tantalum nitride Ta$_{2}$N [P$\bar{3}$1m, no. 162], S interstitial defect, alternative local-minimum site for S (6 Ta, 1 N neighbours, host N displaced off lattice), 2.07 Å from the nearest ideal Ta position
functional: DFT-r2SCAN
energy quantum of the softest of the three localised sulfur vibrations with the host held fixed: 56 meV
ħω_2 of S in the frozen host (ω$_{1}$ ≤ ω$_{2}$ ≤ ω$_{3}$): 56 meV
ħω_max of the three S modes (fixed host): 58 meV

hafnium zirconium oxide HfZrO$_{4}$ [Pc, no. 7], defect pair of a Ga substitutional on Hf and a W substitutional on Hf, polar orthorhombic phase, Hf and Zr in alternate (001) planes, charge -2, spin 3/2, about C1 symmetry, nucleus: O with 1 Zr at 2.11 Å, 1 Hf at 2.12 Å and 1 W at 2.12 Å, 2.12 Å from the atom with the most spin
functional: PBEsol on HSE06 geometries
isotropic hyperfine interaction with the oxygen-17 nucleus: 1.14 MHz
¹⁷O dipolar hyperfine coupling T (A∥ = a$_{iso}$ + 2T): 1.52 MHz
site spin magnetisation (Voronoi-cell integration): 0.097 electrons

the reaction Ir(cod)(Cp)* → Ir(cyclo[CCH2CH2CHCHCH2CH2CH])(Cp)* + H* on Ir(211) precovered with 7.7 CO per nm², 1.82 nm² cell, cod: 1,5-cyclooctadiene
functional: RPBE//rev-vdW-DF2
remark: any barrier to entering the layer is left out
transition-state energy referenced to the vapour-phase reactant: 2.22 eV

alpha-Al$_{2}$O$_{3}$ [R$\bar{3}$c, no. 167], C interstitial defect, ground-state configuration in each charge state
functional: DFT-r2SCAN
remark: a doubtful state; the supercell may bias an open shell's anisotropy; not checked against measurements
change in formation energy per unit tensile biaxial strain in the (001) plane for charge state -1 with the Fermi level at the valence band maximum: -485 meV/%
dE_f/dε for uniaxial stress ∥ [100] (ε > 0 in tension, q = -1, E$_{F}$ = E$_{VBM}$, min. over orientations): -209 meV/%
max ∂E$_{form}$/∂ε for [100] uniaxial stress, tension positive, maximum taken over orientations, charge state q = -1, ε$_{F}$ = VBM: -116 meV/%

reaction NiCp(NO)* → Ni(NO)* + (Cp)* on Si-terminated NiSi2(111) precovered with 5.2 I per nm², A = 1.15 nm²
functional: rev-vdW-DF2
remark: this method missed its lab check on clean surfaces' barriers; it binds differently on the clean surface
transition-state destabilization relative to the clean surface, both energies referenced to the gas (positive = less stable): 1.35 eV

β-phase ZrF$_{4}$(100), ligand transfer F* + Al(CH3)3 → CH3* + AlF(CH3)2, which hands CH3 to a top Zr atom (originally bonded to 6 F; already with 1 CH3 in place of as many F), cell area 1.54 nm²
functional: r2SCAN+rVV10
remark: the product has a lower form
ZPVE correction to ΔE$_{rxn}$ (separated products relative to separated reactants): -0.02 eV

an N dangling bond (backed by two Ga and one Al) with added F near the interface of Si3N4 on the polar faces of Al0.25Ga0.75N, 1.1 Å into the Al0.25Ga0.75N from interface 2, the N face, (000-1), of Al0.25Ga0.75N against Si3N4
functional: DFT-HSE06
remark: one site in one model; a lower structure may be missing; the passivant doesn't stay bonded at the defect; the defect moves or rebonds away from this site; a nearby site is lower; a lower state of another sort isn't counted; its depth differs with its charge; this method missed its lab check
trap energy E$_{T}$ − E$_{V}$ for the 0/-1 transition, with respect to the Al$_{0.25}$Ga$_{0.75}$N valence band: 1.28 eV

bare Cu(110), ordered monolayer of the amine C4H11N (R-NH2 → RNH2*, R = butyl)
functional: rev-vdW-DF2
remark: this kind of calculation missed its lab check
packing density with the lowest energy per molecule among 3.72, 4.46 and 5.58: 3.72 molecules/nm²

monoclinic HfO$_{2}$, defect pair of an In substitutional on Hf and a N substitutional on O, ground-state configuration in each charge state
functional: DD-r2SCAN
remark: the supercell may bias an open shell's anisotropy; not checked against measurements
lowest eigenvalue of the elastic dipole tensor in charge state +3, with the Fermi level at the VBM (positive for lattice expansion): 4.9 eV
intermediate principal value of the force dipole tensor (elastic dipole, positive for dilation of the crystal) in the +3 charge state, E$_{F}$ at the valence band top: 12.5 eV
maximum principal elastic dipole, charge +3, E$_{F}$ − E$_{VBM}$ = 0 (positive for expansion): 16.7 eV

Mg-Ta co-doped m-Hf$_{0.5}$Zr$_{0.5}$O$_{2}$ (P21/c), 3.12 cat% Mg and 6.25 cat% Ta, fully relaxed, single Zr$_{15}$Hf$_{14}$Ta$_{2}$MgO$_{64}$ SQS
functional: HSE06 on r2SCAN+rVV10 geometries
remark: not checked against measurements
ΔE vs. Pca2_1: -64.6 meV per formula unit

indium gallium arsenide InGaAs$_{2}$, In primary knock-on atom (PKA), CuAu-ordered zinc blende, PKA bonded to 4 As, 144-atom supercell, 0 K, recoil along [1 0.68 -0.52], 62° from the nearest bond direction, impact parameter 1.3 Å to the As atom 4.7 Å ahead, single trajectory at E$_{PKA}$ = 10.9 eV
functional: HSE06 on r2SCAN geometries
remark: not checked against measurements
maximum potential energy along the trajectory relative to the perfect crystal: 8.74 eV

diamond cubic Si [Fd-3m], Sb on Si's site next to Te on Si's site, net spin 0 μB at charge +1 and 1 μB at charge 0
functional: DFT-HSE06
remark: it has rearranged away from the named sites; depends on the cell's size; such values missed their lab check
relaxation energy in charge state +1, from the equilibrium geometry of charge state 0: 0.03 eV
Huang–Rhys factor on the q = +1 potential energy surface, starting from the q = 0 structure: 1.6
ħΩ (charge +1, +1/0 configuration coordinate): 21 meV
relaxation energy in charge state 0, from the equilibrium geometry of charge state +1: 0.03 eV
Huang–Rhys factor on the q = 0 potential energy surface, starting from the q = +1 structure: 1.5
ħΩ (charge 0, +1/0 configuration coordinate): 20 meV

alpha-quartz SiO$_{2}$, defect pair of an Al substitutional on Si and a missing O atom, total magnetic moment 1 μB for q = 0 and 0 μB for q = -1
functional: DD-r2SCAN + one-dimensional multiphonon theory with HSE06 coupling
remark: one charge is never the lowest (negative U); such values missed their lab check badly, and real capture can be far faster
direct MPE electron capture cross section at room temperature (initial charge 0): 4.8e-22 cm²

4H-SiC, defect pair of an Al substitutional on Si and a Cl substitutional on C, 4H polytype, charge +1, spin 1/2, on the hexagonal site of C and the hexagonal site of Si, about Cs symmetry, nucleus: C with 4 Si at 1.88 to 1.89 Å, 4.39 Å from the atom with the most spin
functional: r2SCAN on HSE06 geometries
remark: in a test radical the isotropic part was over 25% off the all-electron value
isotropic ¹³C hyperfine coupling constant: 23.1 MHz
¹³C anisotropic hyperfine parameter b (A∥ = a + 2b): 1.43 MHz

iodine transfer to the surface (SiH$_{2}$I$_{2}$* → SiH$_{2}$I* + I*) on Si-terminated TaSi$_{2}$(10$\bar{1}$2) with an initial Si adatom density of 11.8 nm⁻², A = 1.53 nm²
functional: r2SCAN+rVV10//rev-vdW-DF2
remark: the same calculation in rev-vdW-DF2 missed its lab check on clean surfaces' barriers; it binds differently on the clean surface
transition-state destabilization relative to the clean surface, both energies referenced to the gas (positive = less stable): 0.76 eV

surface reaction Mo(NH3)(CO)5(ads) → Mo(CO)5(ads) + NH3(ads) on Mo/N-terminated β-Mo2N(001)
functional: optB88-vdW//rev-vdW-DF2
remark: the same calculation in rev-vdW-DF2 missed its lab check; only an estimate, as no saddle converged; further bonds break past the saddle
intrinsic activation energy of the surface step, from the adsorbed reactant: 1.03 eV

reactant complex (RC) for the ligand-exchange reaction Hf(CH$_{3}$)I$_{3}$ + Al(CH$_{3}$)$_{3}$ → Hf(CH$_{3}$)$_{2}$I$_{2}$ + Al(CH$_{3}$)$_{2}$I in the gas phase, multiplicity = 1
functional: ωB97M-V//ωB97X-D3(BJ)
remark: not checked against measurements
enthalpy at 298 K with respect to the infinitely separated reactants: -74.0 kJ mol⁻¹

gaseous WO2S, name: dioxosulfidotungsten
functional: binary-encounter-Bethe (BEB) theory on G0W0 levels//ωB97X-D3(BJ)
remark: not checked against measurements
total EI cross section (70 eV): 11.7 Å²
total EI cross section (100 eV): 11.5 Å²
total EI cross section (200 eV): 9.28 Å²
total EI cross section (500 eV): 5.56 Å²
total EI cross section (1000 eV): 3.40 Å²

a-InZnO (In:Zn = 1:2), O atom (bonded to 2 In and 2 Zn; 3.34 Å from the defect) at an O vacancy (charge 0; the missing O was bonded to 2 In and 1 Zn; nearest metals Zn at 1.6 Å, In at 1.7 Å, In at 1.8 Å, In at 3.3 Å and Zn at 3.6 Å)
functional: LAK on r2SCAN geometries
remark: such values missed their lab check; a learned potential made the glass
¹⁷O quadrupole coupling C_Q (eQV_zz/h): 1.64 MHz

gaseous TaCl3(OEt), name: trichloro(ethoxo)tantalum
functional: G0W0@ωB97X-D3(BJ)//ωB97X-D3(BJ)
remark: not checked against measurements
vertical ionization energy from occupied level 7 (counted from the HOMO, degenerate levels as one): 12.6 eV
vertical ionization energy from occupied level 8 (counted from the HOMO, degenerate levels as one): 12.6 eV
vertical ionization energy from occupied level 9 (counted from the HOMO, degenerate levels as one): 13.0 eV
vertical ionization energy from occupied level 10 (counted from the HOMO, degenerate levels as one): 13.2 eV
vertical ionization energy from occupied level 11 (counted from the HOMO, degenerate levels as one): 13.8 eV
vertical ionization energy from occupied level 12 (counted from the HOMO, degenerate levels as one): 14.3 eV

bare Pd(111), ordered monolayer of the phosphonic acid C12H27O3P (R-PO(OH)2 → RPO3H* + ½ H2, R = dodecyl)
functional: BEEF-vdW on rev-vdW-DF2 geometries
remark: not checked against measurements; r2SCAN+rVV10's magnetism here may be an artefact; a small difference, which magnifies errors; at one density or more, without spin, though the layer may be magnetic
energy change per molecule added on taking the packing density from 3.81 to 4.36 per nm² (negative if energy is released): -0.1 eV
energy change per molecule added on taking the packing density from 4.36 to 5.09 per nm² (negative if energy is released): 0.9 eV

unmodified cobalt (0001), ordered monolayer of the thiol C12H10S (R-SH → RS* + ½ H2, R = biphenyl-4-yl), 4.76 molecules per square nanometre, with 2 in the computational cell
functional: BEEF-vdW on rev-vdW-DF2 geometries
remark: this kind of calculation missed its lab check; such changes were mostly too negative
work function shift ΔΦ on coating: -1.64 eV

pristine NiAl(110), ordered monolayer of the carboxylic acid C13H10O2 (R-COOH → RCOO* + ½ H2, R = biphenyl-4-yl)
functional: r2SCAN+rVV10 on rev-vdW-DF2 geometries
remark: not checked against measurements; a small difference, which magnifies errors
energy change per molecule added on taking the packing density from 3.46 to 4.33 per nm² (negative if energy is released): -2.9 eV

zinc-blende GaP [F$\bar{4}$3m, no. 216], defect pair of a Mg substitutional on Ga and an O substitutional on P, charge -1, spin 1/2, about Cs symmetry, nucleus: P with 4 Ga at 2.35 to 2.36 Å, 5.95 Å from the atom with the most spin, mean of 2 alike
functional: PBEsol on HSE06 geometries
remark: the isotropic part lacks core polarization; in a test radical the isotropic part was over 25% off the all-electron value
A$_{iso}$(³¹P): 74.3 MHz
axial hyperfine parameter b of phosphorus-31 (with A∥ = a + 2b): 5.59 MHz